Calculated properties

According to MACE-MPA-0 (machine-learned potential), monoclinic HfZrNb2O8 (space group P2) has a cell volume per atom of 12.5 Å3/atom.
At the DFT (PBE) level, trigonal Ba2SrHf3O9 (space group P-3m1) shows a calculated electronic band gap of 3.60 eV.
According to MACE-MPA-0 (machine-learned potential), MgPbCSe (space group R3m) has a ΔHf of 0.50 eV per atom.
At the LAK level, hexagonal ScAuGa (space group P6_3mc) (-1.6% biaxial strain in the (0001) plane) shows a calculated electronic band gap of 0.00 eV.
According to DFT (LDA), InBNP (space group P-6m2) (remark: without LO-TO splitting) has a highest Γ-point phonon frequency of 765 1/cm.
According to DFT (PBE), fcc Mo has an electronic density of states near the Fermi level (within about 0.2 eV) of 1.262 states/eV per atom and an average electron speed at the Fermi level of 5.397 10⁵ m/s.
At the rev-vdW-DF2 level, InScAsCl (space group R3m) shows a CBM effective mass of 1.17 m₀.
At the DFT (PBEsol) level, monoclinic TiTaWN3 (space group Pm) (at 1.5 GPa) shows a cell volume per atom of 10.0 Å3/atom.